Crystal & Space group & Case & Theory & EA [eV] \\
\hline
Ge1 K2 Mg1 S4(1 0 0) surface & I$\bar{4}$2m & 11.4 Å slab & WC & 3.25 \\